monoclinic hafnium dioxide [P2₁/c], substitutional Tc impurity at the Hf site, net spin 1 μB at charge -4 and 0 μB at charge -5 by r2SCAN + one-dimensional multiphonon theory with HSE06 coupling (remark: one charge is never the lowest (negative U); an unsure charge correction; the repulsion is overstated; such values missed their lab check badly, and real capture can be far faster) => direct nonradiative multiphonon electron capture cross section at T = 300 K, initial charge state -4 2.6e-22 cm²
Ru(dmpd)2 adsorbed on Ru(0001), dmpd: 2,4-dimethylpentadienyl by optB88-vdW//rev-vdW-DF2 (remark: the same calculation in rev-vdW-DF2 missed its lab check) => surface binding energy of the adsorbate, E_b (negative if bound) -1.11 eV, formation energy (reference species: Ru(s), CH₄(g), H₂(g)) 12.84 eV
α-quartz silicon dioxide [P3₂21], substitutional C impurity at the O site, charge 0, spin 1, about C1 symmetry, nucleus: O with 2 Si at 1.61 to 1.62 Å, 2.78 Å from the atom with the most spin by r2SCAN on HSE06 geometries (remark: in a test radical the isotropic part was over 25% off the all-electron value) => ¹⁷O isotropic hyperfine coupling constant -8.85 MHz, ¹⁷O anisotropic HFCC A_aniso (A∥ = A_iso + 2A_aniso) -3.09 MHz
gas-phase reaction [In(OtBu)3]2 → 2 In(OtBu)3 by ωB97M(2)//PBE0-D3(BJ) (remark: not checked against measurements) => dissociation enthalpy at 298 K 236.1 kJ mol⁻¹